DFT results

Mo(110)-(2×1) with 0.5 ML of O in threefold hollow sites, Cl atom (bonded to W; Cl-W 2.29 Å) of intact adsorbed WCl5, θ = 0.89 nm⁻² by r2SCAN ΔSCF on r2SCAN+rVV10 geometries (remark: not checked against measurements; partly dissociated, with a bond stretched by over 18%; at best metastable, as a reacted form is lower; may include a change of magnetic state) → ΔBE(Cl 2p3/2) vs. Cl bonded to H in HCl(g) (adsorbate-free surface work function Φ added) -4.45 eV, electronic relaxation part of the work-function-corrected chlorine 2p3/2 XPS shift vs. Cl attached to H in HCl vapour (Φ of the adsorbate-free surface added) -3.81 eV
amorphous SiO2 with 4.1 OH/nm², band of the bend of OH bonded to Si (mixed with the rock of CH3 bonded to C; rock of CH3 bonded to N; the highest in wavenumber of 3 such; 2 modes per cell) at the reacting site before the step (O)2Hf(NEtMe)2* + H2O → (O)2Hf(NEtMe)(OH)* + HNEtMe (earlier: Hf(NEtMe)4 binds at O-H and loses NEtMe as HNEtMe, then the grafted group loses NEtMe as HNEtMe to another O-H), cell covering 1.5 square nanometres by DFT (PBEsol) (remark: not checked against measurements; one small patch, and a learned potential made the glass; rough, from few k-points) → in-plane infrared intensity Ix + Iy per cell 170 km/mol
4H-SiC in P6_3mc, hexagonal, P-P pair (P(Si)–P(C)), C_h–Si_k site pair, total magnetization 0 μ_B (q = +2) and 1 μ_B (q = +1) by hybrid DFT (HSE06) (remark: one charge is never the lowest (negative U); the pair isn't bound at some charges; from an extrapolated curve; such barriers missed their lab check, and real ones can be far lower) → classical electron capture barrier at charge +2 from the configuration coordinate diagram 0.06 eV, ΔEb for e⁻ capture (Marcus), initial charge state +2 0.00 eV, Marcus barrier height for hole trapping at the defect with charge +1 1.64 eV
short-circuited RuAl(110)/Hf0.5Zr0.5O2(001)/RuAl(110) capacitor with a ferroelectric Pca2_1 film, d = 8 cation planes, ordered, CsCl-type RuAl strained to the film, ideal abrupt interfaces, one domain, P counted from cubic fluorite, top-interface coverage of 1/2 added N per outermost cation, polarized away from the top interface by spin-polarized r2SCAN+rVV10 on geometries relaxed without spin (remark: not checked against measurements; includes any change in the interface's reconstruction) → nitrogen addition energy measured from the stoichiometric interface, with an uncorrected N2 reference at 0 K -1.01 eV per N added
pristine NiSi(010) in the Pnma setting with b as the smallest lattice parameter, F atom (bonded to S; one of 3 alike) of intact adsorbed SF4, θ = 0.89 nm⁻² by PBEsol ΔSCF on r2SCAN+rVV10 geometries (remark: not checked against measurements; the thin slab distorts; the surface is metastable, as it has a lower form; at best metastable, as a reacted form is lower) → ΔEB(F 1s) + Φ(adsorbate-free surface), relative to the average over 3 F bonded to S in gaseous SF4 -4.44 eV
monoclinic ZrO2 in P2_1/c, monoclinic, interstitial C atom (C(i)), total magnetic moment 0 μB for q = +4 and 1 μB for q = +3, metastable configuration at q = +3 by HISS (remark: one charge is never the lowest (negative U); such values missed their lab check) → luminescence band width at 0 K for capture of an electron by the defect with charge +4 0.51 eV
bare m-HfO2(-111), band of the antisymmetric Si-C stretch of CH3 bonded to Si (mixed with the rock of CH3 bonded to Si; skeletal bend at Si bonded to two C, N and O; one mode per cell) at the reacting site after the step SiMe2(NMe2)2 → SiMe2(NMe2)* + NMe2*, cell covering 1.3 square nanometres by rev-vdW-DF2 (remark: such values missed their lab check in r2SCAN+rVV10; the product may have lower forms) → harmonic vibrational frequency 784 cm^-1
Cu_i point defect near the interface of a-Al2O3 on a-InGaZn4O7, 1.8 Å into the amorphous Al2O3 from interface 1, bonded to 4 O at charge +3, bonded to 4 O at charge +1, Fermi level at the VBM of amorphous InGaZn4O7, against fcc Cu by HISS (remark: one site in one model; not converged with the cell's size; a hybrid's energy for a metal is a doubtful reference; not checked against measurements) → formation energy for a defect charge of +3 -5.14 eV, formation energy for a defect charge of +2 -4.64 eV